Relaxed structures from a DFT study of Si on Sb's site next to a vacancy of Sb in GaSb (F-43m)

They can include metastable forms and reference structures, such as a clean host or a free molecule. Learned potentials proposed many of the starting structures, and made any amorphous part.

A periodic cell (Ga128Sb126Si), relaxed in HSE06:
255
Lattice="-12.2812 12.2812 12.2812 12.2812 -12.2812 12.2812 12.2812 12.2812 -12.2812" pbc="T T T"
Ga 9.207 15.351 -9.204
Sb 7.682 16.873 -7.647
Ga 12.3 9.191 -6.16
Ga 9.204 6.142 -6.134
Ga 15.354 6.142 -6.138
Ga 9.173 12.313 -6.143
Ga 6.162 15.347 -6.097
Sb 10.739 4.608 -4.597
Sb 7.664 7.681 -4.606
Sb 13.821 7.68 -4.593
Sb 10.695 10.714 -4.639
Sb 4.599 16.88 -4.597
Sb 7.691 13.801 -4.528
Ga 12.56 11.999 -3.335
Ga 9.199 3.07 -3.068
Ga 15.349 3.072 -3.07
Ga 6.132 6.143 -3.069
Ga 12.277 6.143 -3.063
Ga 6.088 12.245 -3.111
Ga 3.063 15.344 -3.061
Ga 6.17 18.373 -3.062
Ga 3.081 21.479 -3.077
Ga 9.176 9.207 -3.04
Ga 9.272 14.842 -2.572
Sb 7.687 10.822 -1.555
Sb 4.602 1.536 -1.538
Sb 1.54 4.612 -1.536
Sb 7.669 4.611 -1.531
Sb 13.817 4.61 -1.532
Sb 19.956 4.604 -1.534
Sb 4.616 7.7 -1.537
Sb 10.746 7.688 -1.535
Sb 4.608 13.817 -1.535
Sb 7.703 16.803 -1.519
Sb 4.62 19.931 -1.538
Ga 9.269 12.722 -0.442
Ga 15.35 0.002 -0.002
Ga 21.488 0.011 -0.001
Ga 0 3.078 0
Ga 6.131 3.074 0.003
Ga 12.28 3.074 0.002
Ga 18.411 3.079 0.002
Ga 3.076 6.155 0.001
Ga 9.208 6.151 -0.003
Ga 15.334 6.163 0.009
Ga -0.008 9.208 0.009
Ga 6.161 9.254 -0.006
Ga 12.225 9.268 0.012
Ga 3.062 12.29 -0.01
Ga 6.097 15.389 0.036
Ga 3.05 18.432 -0.005
Sb 10.711 11.014 1.322
Sb 16.885 -1.532 1.536
Sb 23.019 -1.528 1.536
Sb 1.537 1.539 1.535
Sb 7.677 1.539 1.529
Sb 13.82 1.538 1.54
Sb 19.95 1.542 1.537
Sb -1.538 4.607 1.542
Sb 4.603 4.618 1.543
Sb 10.746 4.617 1.532
Sb 16.88 4.618 1.543
Sb 1.529 7.673 1.545
Sb 7.693 7.717 1.52
Sb 13.796 7.719 1.527
Sb 4.6 10.758 1.527
Sb 1.523 13.812 1.538
Sb 7.701 13.846 1.466
Sb 1.523 19.967 1.533
Sb -1.545 10.719 1.565
Sb 4.559 16.906 1.554
Ga 9.247 9.365 2.932
Ga 6.17 12.291 3.023
Ga 15.35 -3.07 3.07
Ga 21.483 -3.065 3.071
Ga -0.004 0.007 3.069
Ga 6.147 -0.005 3.061
Ga 12.271 0.001 3.061
Ga 18.415 0.006 3.074
Ga 3.058 3.078 3.083
Ga 9.211 3.077 3.064
Ga 15.357 3.076 3.083
Ga -0.007 6.137 3.089
Ga 6.151 6.167 3.061
Ga 12.278 6.168 3.06
Ga -3.07 9.165 3.122
Ga 3.069 9.214 3.069
Ga -0.006 12.271 3.078
Ga -3.072 15.349 3.075
Ga 3.049 15.35 3.081
Ga 9.209 15.334 3.071
Ga -0.001 18.42 3.068
Ga 6.133 18.418 3.069
Sb 10.736 7.762 4.525
Sb 4.606 -4.603 4.607
Sb 10.742 -4.607 4.606
Sb 1.539 -1.53 4.599
Sb 7.681 -1.537 4.599
Sb 13.802 -1.536 4.595
Sb 19.945 -1.535 4.609
Sb -1.537 1.535 4.613
Sb 4.619 1.546 4.597
Sb 10.742 1.54 4.601
Sb 16.897 1.537 4.629
Sb 1.513 4.598 4.635
Sb 7.68 4.623 4.594
Sb 13.81 4.62 4.6
Sb 4.603 7.679 4.605
Sb -4.606 10.736 4.616
Sb 1.528 10.733 4.614
Sb 7.689 10.768 4.575
Sb -1.538 13.813 4.612
Sb 4.62 13.817 4.58
Sb -4.607 16.886 4.609
Sb 1.523 16.89 4.618
Sb 7.674 16.883 4.596
Sb -1.545 19.953 4.601
Sb -1.55 7.599 4.684
Ga 6.151 -3.074 6.136
Ga 12.278 -3.072 6.141
Ga 18.404 -3.071 6.139
Ga 3.102 -0.014 6.123
Ga 9.21 0.002 6.138
Ga 15.327 0.004 6.129
Ga 6.151 3.082 6.14
Ga 12.276 3.083 6.134
Ga 3.064 6.141 6.145
Ga 15.351 6.144 6.142
Ga 9.219 6.197 6.088
Ga -6.135 9.193 6.149
Ga 6.15 9.224 6.119
Ga 12.285 9.24 6.103
Ga -3.073 12.276 6.147
Ga 3.079 12.279 6.126
Ga 9.232 12.295 6.111
Ga 6.142 15.348 6.133
Ga -0.009 15.351 6.15
Ga -0.06 3.092 6.185
Ga -0.005 9.185 6.155
Ga -3.05 6.007 6.276
Sb 10.738 4.638 7.645
Sb 16.883 -7.676 7.674
Sb 7.679 -4.609 7.675
Sb 13.804 -4.625 7.666
Sb 16.835 -1.555 7.655
Sb 4.625 -1.532 7.679
Sb 10.742 -1.536 7.675
Sb 7.677 1.54 7.678
Sb 13.804 1.542 7.674
Sb 1.579 1.583 7.653
Sb 4.61 4.61 7.676
Sb -4.597 7.647 7.693
Sb 1.51 7.634 7.699
Sb 7.681 7.691 7.66
Sb 13.809 7.691 7.656
Sb -1.536 10.738 7.68
Sb 4.601 10.738 7.667
Sb 10.75 10.754 7.662
Sb -4.616 13.816 7.67
Sb 1.541 13.815 7.669
Sb 7.68 13.81 7.662
Sb 4.607 16.884 7.674
Sb -1.623 4.362 7.921
Ga 6.142 -6.142 9.209
Ga 12.271 -6.15 9.209
Ga 3.093 -3.067 9.212
Ga 9.212 -3.074 9.214
Ga 15.325 -3.086 9.208
Ga 6.148 0.005 9.228
Ga 12.275 0.001 9.211
Ga 9.217 3.088 9.198
Ga -0.051 6.075 9.218
Ga 6.153 6.149 9.203
Ga 12.278 6.153 9.196
Ga -3.07 9.2 9.217
Ga 3.059 9.195 9.207
Ga 9.215 9.223 9.201
Ga -6.15 12.277 9.203
Ga 0.002 12.278 9.206
Ga 6.138 12.279 9.201
Ga 9.206 15.346 9.206
Ga 3.12 3.07 9.255
Sb 10.751 -10.745 10.743
Sb 10.744 -4.61 10.75
Sb 13.804 -1.538 10.748
Sb 10.74 1.537 10.747
Sb 7.683 4.613 10.743
Sb 13.804 4.611 10.738
Sb 4.616 7.681 10.741
Sb 10.745 7.685 10.74
Sb -10.74 10.741 10.741
Sb -4.611 10.742 10.74
Sb 1.536 10.743 10.744
Sb 7.677 10.752 10.742
Sb -1.534 13.818 10.742
Sb 4.606 13.817 10.743
Sb 4.614 -4.605 10.758
Sb 1.596 -1.524 10.826
Sb 7.682 -1.539 10.755
Sb 4.617 1.522 10.784
Sb 1.551 4.6 10.761
Sb -1.534 7.663 10.751
Ga 9.204 -6.139 12.287
Ga 6.131 -3.052 12.299
Ga 9.212 -0.007 12.299
Ga 6.151 3.084 12.288
Ga 12.276 3.073 12.281
Ga -3.075 6.114 12.26
Ga 3.108 6.144 12.3
Ga 9.214 6.15 12.279
Ga -6.135 9.196 12.276
Ga 0.003 9.203 12.28
Ga 6.145 9.218 12.283
Ga 12.274 9.223 12.278
Ga -9.21 12.28 12.278
Ga -3.074 12.279 12.272
Ga 3.003 0.151 12.407
Ga 0.402 3.199 12.686
Sb 7.669 -4.606 13.829
Sb 4.581 -1.507 13.808
Sb 7.674 1.532 13.826
Sb -1.53 4.599 13.825
Sb 4.594 4.575 13.837
Sb 10.74 4.607 13.817
Sb -4.6 7.656 13.811
Sb 1.54 7.671 13.816
Sb 7.669 7.672 13.819
Sb -7.671 10.741 13.81
Sb -1.539 10.742 13.807
Si 1.588 1.487 13.867
Ga 0.084 0.12 15.201
Ga 2.977 2.967 15.25
Ga -9.207 9.208 15.346
Ga -3.07 9.202 15.342
Ga 6.144 -6.143 15.371
Ga 3.066 -3.047 15.355
Ga 6.132 -0.008 15.36
Ga 0.018 6.14 15.374
Ga 6.131 6.128 15.351
Sb 1.5 -1.493 16.828
Sb -1.502 1.526 16.846
Sb 4.6 -4.601 16.886
Sb 4.583 1.544 16.861
Sb 1.555 4.572 16.863
Sb 4.6 7.669 16.882
Ga 3.06 -0.007 18.39
Ga -0.004 3.069 18.403
Ga 6.123 3.067 18.408
Ga -3.072 6.132 18.418
Ga 3.064 6.124 18.407
Sb 4.599 -1.539 19.945
Sb 1.536 1.534 19.942
Sb -1.538 4.595 19.952
Ga 0.007 0.001 21.482
Ga 3.064 3.067 21.486

A periodic cell (Ga128Sb126Si, charge +2), relaxed in DD-r2SCAN (6.5% exact exchange):
255
Lattice="-12.2437 12.2437 12.2437 12.2437 -12.2437 12.2437 12.2437 12.2437 -12.2437" pbc="T T T"
Sb 7.662 10.718 -7.658
Ga 6.133 9.184 -6.12
Ga 12.262 9.166 -6.14
Ga 9.228 12.214 -6.128
Sb 4.592 4.591 -4.59
Sb 10.71 4.591 -4.589
Sb 16.84 4.592 -4.589
Sb 7.651 7.644 -4.593
Sb 13.779 7.646 -4.593
Sb 10.718 10.677 -4.596
Sb 7.618 13.734 -4.644
Ga 3.061 3.063 -3.06
Ga 9.177 3.067 -3.055
Ga 15.309 3.065 -3.061
Ga 6.12 6.118 -3.057
Ga 12.245 6.12 -3.064
Ga 3.056 9.172 -3.051
Ga 9.177 9.162 -3.056
Ga 12.251 12.214 -3.106
Ga 6.063 18.359 -3.074
Ga 6.091 12.209 -3.04
Ga 8.865 14.988 -2.743
Sb 4.59 1.535 -1.528
Sb 10.713 1.539 -1.528
Sb 16.839 1.531 -1.534
Sb 1.536 4.591 -1.527
Sb 7.642 4.59 -1.521
Sb 13.774 4.591 -1.533
Sb 4.59 7.645 -1.528
Sb 10.714 7.644 -1.529
Sb 1.527 10.701 -1.522
Sb 7.65 10.698 -1.528
Sb 4.578 13.768 -1.527
Ga 3.062 0.013 0.009
Ga 9.184 0.012 0.003
Ga 15.315 0.004 0.001
Ga 0.01 3.046 -0.006
Ga 6.107 3.064 0.015
Ga 12.245 3.067 0.002
Ga 18.372 3.063 -0.008
Ga 3.065 6.118 0.011
Ga 9.179 6.118 0.002
Ga 15.299 6.129 -0.01
Ga 0.006 9.159 0.013
Ga 6.113 9.17 0.009
Ga 12.242 9.184 -0.011
Ga 3.051 12.229 0.01
Ga 9.162 12.209 0.031
Ga 6.085 15.278 0.037
Ga 3.052 18.362 0
Ga 0.004 21.424 -0.007
Sb 4.592 -1.527 1.53
Sb 10.706 -1.517 1.542
Sb 16.841 -1.529 1.531
Sb 7.65 1.535 1.532
Sb 13.774 1.529 1.526
Sb 19.899 1.527 1.522
Sb 1.554 1.56 1.548
Sb -1.49 4.607 1.525
Sb 10.712 4.591 1.53
Sb 16.825 4.584 1.515
Sb 7.65 7.645 1.532
Sb 13.772 7.655 1.523
Sb -1.52 10.716 1.521
Sb 4.587 10.705 1.535
Sb 10.72 10.699 1.542
Sb 1.528 13.772 1.532
Sb 7.649 13.768 1.544
Sb 4.577 16.841 1.545
Sb 1.529 19.897 1.53
Sb 4.568 4.581 1.553
Sb 1.523 7.624 1.551
Ga 0.024 -0.01 3.025
Ga 18.338 6.142 3.026
Ga 9.182 -3.053 3.072
Ga 15.317 -3.052 3.07
Ga 6.112 0.013 3.06
Ga 12.25 0.009 3.068
Ga 18.374 0.003 3.058
Ga 9.182 3.063 3.061
Ga 15.298 3.064 3.057
Ga 0.135 5.973 3.122
Ga 6.111 6.118 3.057
Ga 12.237 6.126 3.053
Ga 3.064 9.159 3.058
Ga 9.172 9.172 3.066
Ga 0 12.242 3.065
Ga 6.111 12.229 3.071
Ga 12.24 12.244 3.066
Ga 3.052 15.295 3.07
Ga 9.172 15.293 3.086
Ga 0.001 18.36 3.055
Ga 6.122 18.362 3.07
Ga -3.052 21.423 3.057
Ga 2.968 3.162 3.153
Sb 19.87 4.541 4.545
Si 1.586 4.644 4.534
Sb -1.437 7.648 4.532
Sb 4.592 -4.591 4.593
Sb 10.711 -4.585 4.6
Sb 16.842 -4.588 4.594
Sb 1.537 -1.529 4.585
Sb 7.645 -1.52 4.591
Sb 13.774 -1.53 4.593
Sb -1.517 1.539 4.578
Sb 10.711 1.532 4.591
Sb 16.828 1.524 4.583
Sb 4.573 1.561 4.568
Sb 7.649 4.59 4.586
Sb 13.765 4.591 4.585
Sb 4.57 7.624 4.599
Sb 10.712 7.649 4.591
Sb 16.824 7.655 4.584
Sb -4.583 10.715 4.584
Sb 1.538 10.708 4.584
Sb 7.644 10.701 4.595
Sb -1.528 13.78 4.586
Sb 4.59 13.772 4.594
Sb 10.712 13.767 4.601
Sb -4.588 16.834 4.591
Sb 1.528 16.835 4.594
Sb 7.649 16.835 4.601
Sb -1.528 19.89 4.586
Ga 0.433 2.915 5.689
Ga -3.359 6.444 5.793
Ga 2.999 5.973 5.987
Ga 9.185 -6.123 6.127
Ga 15.312 -6.118 6.128
Ga 6.128 -3.064 6.117
Ga 12.247 -3.059 6.129
Ga 3.097 -0.01 6.098
Ga 9.186 -0.002 6.121
Ga 15.299 0 6.126
Ga 6.127 3.046 6.111
Ga 12.24 3.06 6.122
Ga 18.314 3.077 6.126
Ga 9.179 6.115 6.117
Ga 15.279 6.135 6.109
Ga -0.011 9.217 6.133
Ga 6.109 9.159 6.116
Ga 12.236 9.185 6.118
Ga 3.057 12.242 6.122
Ga 9.175 12.233 6.125
Ga -3.07 12.265 6.111
Ga -0.003 15.307 6.124
Ga 6.119 15.3 6.128
Ga -3.057 18.364 6.121
Ga 3.067 18.36 6.121
Sb 16.824 -1.544 7.646
Sb 1.544 1.539 7.638
Sb 7.658 1.529 7.648
Sb 4.596 4.607 7.611
Sb 16.793 4.591 7.65
Sb 1.59 7.648 7.559
Sb 7.656 7.652 7.647
Sb 4.601 10.716 7.642
Sb -1.525 10.75 7.647
Sb 1.536 13.78 7.65
Sb 10.715 -7.653 7.654
Sb 7.655 -4.591 7.653
Sb 13.774 -4.594 7.654
Sb 4.6 -1.535 7.652
Sb 10.713 -1.532 7.653
Sb 13.764 1.523 7.653
Sb 10.711 4.591 7.651
Sb -4.626 7.69 7.693
Sb 13.765 7.659 7.654
Sb 10.713 10.712 7.652
Sb -4.594 13.782 7.653
Sb 7.653 13.772 7.652
Ga 3.118 3.059 9.14
Ga 6.128 -6.122 9.183
Ga 12.249 -6.128 9.186
Ga 3.065 -3.064 9.174
Ga 9.186 -3.063 9.181
Ga 6.132 -0.001 9.176
Ga 12.24 -0.01 9.191
Ga 15.28 3.049 9.193
Ga 9.184 3.058 9.18
Ga 6.124 6.12 9.166
Ga 12.238 6.121 9.18
Ga -3.05 9.242 9.172
Ga 3.085 9.189 9.182
Ga 9.184 9.18 9.179
Ga 15.293 9.191 9.183
Ga 6.126 12.244 9.185
Ga -6.125 12.256 9.181
Ga 0.01 12.265 9.192
Ga 0.328 6.444 9.481
Sb 7.662 -7.651 10.714
Sb 4.593 -4.591 10.709
Sb 10.718 -4.592 10.709
Sb 1.536 -1.526 10.703
Sb 7.656 -1.532 10.71
Sb -1.477 1.49 10.747
Sb 4.6 1.528 10.71
Sb 10.713 1.528 10.713
Sb 1.577 4.541 10.739
Sb 7.651 4.592 10.703
Sb 13.764 4.591 10.716
Sb -7.663 7.662 10.72
Sb -1.572 7.69 10.748
Sb 4.605 7.652 10.709
Sb 10.713 7.653 10.711
Sb -10.713 10.724 10.721
Sb -4.598 10.725 10.72
Sb 1.538 10.715 10.704
Sb 7.656 10.712 10.709
Sb -4.634 4.641 10.756
Ga 9.199 -6.123 12.241
Ga 6.119 -3.055 12.234
Ga 3.064 0.003 12.235
Ga 9.18 0 12.24
Ga 6.13 3.063 12.237
Ga 12.238 3.056 12.247
Ga 9.182 6.122 12.237
Ga -6.123 9.187 12.245
Ga 6.132 9.188 12.246
Ga 9.189 12.242 12.234
Ga -0.004 3.077 12.295
Ga -3.048 6.115 12.302
Ga 3.096 6.142 12.271
Ga 0.025 9.218 12.277
Sb 7.656 -4.592 13.76
Sb 4.591 -1.529 13.768
Sb 1.539 1.524 13.781
Sb 7.655 1.531 13.77
Sb -1.528 4.591 13.816
Sb 4.606 4.585 13.784
Sb 10.71 4.592 13.77
Sb -4.598 7.662 13.785
Sb 1.538 7.655 13.785
Sb 7.656 7.652 13.772
Sb 10.713 10.709 13.765
Ga 9.225 -9.185 15.247
Ga 3.051 -3.052 15.292
Ga 9.183 -3.054 15.281
Ga 6.121 0.004 15.295
Ga 3.065 3.064 15.311
Ga 9.182 3.065 15.3
Ga 0.012 6.135 15.33
Ga 6.132 6.129 15.31
Ga -9.177 9.179 15.298
Sb 1.529 -1.53 16.835
Sb 4.596 1.529 16.835
Sb 1.537 4.591 16.844
Ga 6.089 -3.025 18.34
Ga 3.054 0.009 18.359
Ga -0.001 3.06 18.37
Ga 6.12 3.067 18.364
Sb 4.58 -1.517 19.903
Sb 1.531 1.532 19.898
Ga 0 -0.002 21.423
Ga -3.058 3.058 21.425
Sb -1.527 1.529 22.951

A periodic cell (Ga128Sb126Si), relaxed in DD-r2SCAN (6.5% exact exchange):
255
Lattice="-12.2437 12.2437 12.2437 12.2437 -12.2437 12.2437 12.2437 12.2437 -12.2437" pbc="T T T"
Ga 9.182 15.302 -9.175
Sb 7.661 16.82 -7.623
Ga 9.177 6.122 -6.114
Ga 15.309 6.122 -6.118
Ga 12.264 9.165 -6.137
Ga 9.147 12.273 -6.122
Ga 6.146 15.298 -6.076
Sb 10.708 4.593 -4.582
Sb 7.643 7.656 -4.59
Sb 13.78 7.656 -4.577
Sb 10.665 10.684 -4.619
Sb 4.587 16.827 -4.581
Sb 7.673 13.759 -4.511
Ga 12.504 11.979 -3.305
Ga 9.172 3.06 -3.059
Ga 15.305 3.061 -3.06
Ga 6.115 6.123 -3.059
Ga 12.24 6.124 -3.052
Ga 6.076 12.206 -3.098
Ga 3.057 15.295 -3.05
Ga 6.155 18.315 -3.051
Ga 9.149 9.18 -3.03
Ga 9.263 14.802 -2.571
Sb 4.59 1.53 -1.532
Sb 1.538 4.597 -1.53
Sb 7.647 4.595 -1.525
Sb 13.777 4.595 -1.526
Sb 4.605 7.676 -1.531
Sb 10.715 7.664 -1.528
Sb 7.672 10.791 -1.544
Sb 4.597 13.773 -1.529
Sb 7.685 16.747 -1.516
Sb 4.609 19.868 -1.532
Ga 9.264 12.686 -0.445
Ga 15.305 0 -0.001
Ga 21.424 0.009 0
Ga 0.003 3.067 0.001
Ga 6.114 3.063 0.004
Ga 12.245 3.063 0.004
Ga 18.357 3.068 0.003
Ga 3.07 6.136 0.002
Ga 9.182 6.131 -0.002
Ga 15.289 6.142 0.01
Ga -0.005 9.179 0.01
Ga 6.147 9.225 -0.005
Ga 12.192 9.237 0.014
Ga 3.056 12.251 -0.009
Ga -0.003 15.306 0.001
Ga 6.085 15.337 0.036
Ga 3.045 18.373 -0.003
Sb 10.684 10.976 1.323
Sb 16.835 -1.529 1.532
Sb 22.95 -1.525 1.532
Sb 1.534 1.532 1.532
Sb 7.655 1.532 1.527
Sb 13.78 1.532 1.537
Sb 19.891 1.536 1.533
Sb -1.532 4.591 1.537
Sb 4.592 4.603 1.539
Sb 10.715 4.601 1.529
Sb 16.831 4.601 1.539
Sb 1.527 7.649 1.541
Sb 7.672 7.691 1.517
Sb 13.756 7.692 1.525
Sb 4.589 10.723 1.524
Sb 1.521 13.768 1.534
Sb 7.685 13.797 1.458
Sb -1.534 16.835 1.533
Sb 4.55 16.851 1.548
Sb 1.521 19.905 1.53
Sb -1.538 10.685 1.561
Ga 9.221 9.334 2.926
Ga 6.155 12.252 3.014
Ga 15.305 -3.062 3.062
Ga 21.419 -3.058 3.063
Ga -0.003 0.005 3.061
Ga 6.129 -0.007 3.055
Ga 12.236 -0.001 3.054
Ga 18.361 0.004 3.065
Ga 3.052 3.067 3.074
Ga 9.185 3.066 3.056
Ga 15.313 3.065 3.076
Ga -0.005 6.117 3.079
Ga 6.135 6.146 3.053
Ga 12.243 6.146 3.053
Ga -3.059 9.136 3.112
Ga 3.062 9.185 3.061
Ga -0.004 12.233 3.07
Ga -3.061 15.301 3.067
Ga 3.043 15.302 3.072
Ga 9.182 15.285 3.061
Ga 0.001 18.364 3.061
Ga 6.117 18.36 3.061
Sb 10.706 7.735 4.514
Sb 4.594 -4.591 4.594
Sb 1.536 -1.527 4.586
Sb 7.659 -1.535 4.587
Sb 13.763 -1.532 4.582
Sb 19.886 -1.532 4.596
Sb -1.531 1.528 4.601
Sb 4.605 1.539 4.586
Sb 10.711 1.534 4.589
Sb 16.848 1.531 4.617
Sb 1.511 4.583 4.621
Sb 7.658 4.607 4.582
Sb 13.77 4.604 4.588
Sb 4.591 7.655 4.592
Sb -4.591 10.702 4.603
Sb 1.526 10.699 4.601
Sb 7.668 10.734 4.562
Sb -1.531 13.77 4.599
Sb 4.609 13.773 4.566
Sb -4.592 16.833 4.596
Sb 1.521 16.837 4.605
Sb 7.653 16.829 4.583
Sb -1.538 19.892 4.59
Sb -1.542 7.576 4.669
Ga 6.133 -3.066 6.119
Ga 12.243 -3.065 6.122
Ga 18.35 -3.063 6.122
Ga 3.091 -0.016 6.109
Ga 9.183 0 6.122
Ga 15.284 0.002 6.113
Ga 6.134 3.07 6.123
Ga 12.24 3.071 6.117
Ga 3.057 6.12 6.128
Ga 15.306 6.124 6.124
Ga 9.192 6.176 6.071
Ga -6.115 9.164 6.132
Ga -0.002 9.157 6.138
Ga 6.134 9.194 6.102
Ga 12.25 9.21 6.086
Ga -3.062 12.237 6.129
Ga 3.073 12.24 6.107
Ga 9.207 12.257 6.093
Ga -0.007 15.303 6.132
Ga 6.125 15.3 6.115
Ga -0.054 3.08 6.165
Ga -3.039 5.991 6.255
Sb 13.764 -4.612 7.644
Sb 16.788 -1.551 7.635
Sb 1.57 1.575 7.636
Sb 10.708 4.622 7.623
Sb 7.66 7.666 7.638
Sb 13.769 7.666 7.635
Sb 4.589 10.704 7.645
Sb 10.719 10.72 7.64
Sb -4.601 13.773 7.646
Sb 1.539 13.772 7.646
Sb 7.66 13.766 7.639
Sb 7.658 -4.597 7.653
Sb 4.613 -1.529 7.657
Sb 10.711 -1.533 7.653
Sb 7.655 1.533 7.657
Sb 13.764 1.536 7.652
Sb 4.597 4.594 7.655
Sb -4.581 7.623 7.67
Sb 1.508 7.61 7.676
Sb -1.53 10.704 7.657
Sb -7.654 16.833 7.652
Sb 4.595 16.831 7.652
Sb -1.61 4.353 7.892
Ga 6.124 -6.124 9.182
Ga 12.235 -6.132 9.182
Ga 3.082 -3.055 9.185
Ga 9.185 -3.066 9.187
Ga 15.281 -3.078 9.181
Ga 6.13 0.004 9.202
Ga 12.239 -0.001 9.184
Ga 3.111 3.059 9.227
Ga 9.19 3.076 9.172
Ga -0.046 6.056 9.192
Ga 6.136 6.128 9.177
Ga 12.243 6.133 9.17
Ga -9.169 9.168 9.177
Ga -3.058 9.17 9.19
Ga 3.052 9.165 9.18
Ga 9.189 9.193 9.175
Ga -6.129 12.238 9.176
Ga 0.004 12.239 9.179
Ga 6.122 12.24 9.174
Ga 9.18 15.298 9.179
Sb 10.72 -10.713 10.711
Sb 7.652 -7.655 10.716
Sb 4.6 -4.591 10.726
Sb 10.713 -4.597 10.718
Sb 7.66 -1.536 10.723
Sb 13.765 -1.535 10.716
Sb 10.709 1.53 10.715
Sb 1.543 4.578 10.731
Sb 7.661 4.597 10.712
Sb 13.764 4.595 10.707
Sb -1.528 7.638 10.719
Sb 4.602 7.654 10.71
Sb 10.714 7.66 10.709
Sb -10.704 10.707 10.709
Sb -4.595 10.708 10.708
Sb 1.533 10.709 10.712
Sb 7.655 10.717 10.711
Sb -1.528 13.774 10.71
Sb 4.594 13.773 10.711
Sb 1.587 -1.515 10.794
Sb 4.601 1.515 10.754
Ga -3.063 6.092 12.224
Ga 9.188 6.13 12.243
Ga -6.114 9.167 12.24
Ga 0.005 9.174 12.243
Ga 6.127 9.187 12.247
Ga 12.239 9.193 12.242
Ga -9.18 12.241 12.242
Ga -3.063 12.24 12.236
Ga 9.178 -6.121 12.25
Ga 6.113 -3.044 12.262
Ga 9.186 -0.008 12.263
Ga 6.133 3.072 12.251
Ga 3.097 6.121 12.263
Ga 2.992 0.148 12.373
Ga 0.392 3.173 12.639
Sb 7.648 -4.594 13.788
Sb 4.569 -1.504 13.767
Si 1.582 1.481 13.822
Sb 7.653 1.526 13.784
Sb -1.522 4.578 13.78
Sb 4.58 4.559 13.796
Sb -4.584 7.63 13.77
Sb 1.536 7.646 13.775
Sb 7.647 7.647 13.778
Sb -7.646 10.706 13.769
Sb -1.533 10.708 13.766
Ga 0.089 0.119 15.155
Ga 2.964 2.956 15.2
Ga 6.127 -6.126 15.325
Ga 3.059 -3.04 15.31
Ga 6.115 -0.009 15.314
Ga 0.019 6.117 15.326
Ga 6.114 6.108 15.305
Ga -9.177 9.179 15.3
Ga -3.059 9.172 15.296
Sb 4.588 -4.589 16.836
Sb 1.498 -1.491 16.779
Sb -1.494 1.519 16.794
Sb 4.568 1.538 16.808
Sb 1.552 4.556 16.811
Sb -1.532 7.648 16.836
Sb 4.588 7.645 16.832
Ga 3.053 -0.008 18.335
Ga -0.003 3.058 18.348
Ga 6.105 3.056 18.351
Ga -3.061 6.111 18.362
Ga 3.057 6.103 18.351
Sb 4.587 -1.536 19.885
Sb 1.533 1.527 19.883
Sb -1.532 4.58 19.892
Ga 0.009 -0.001 21.418
Ga 3.056 3.056 21.421
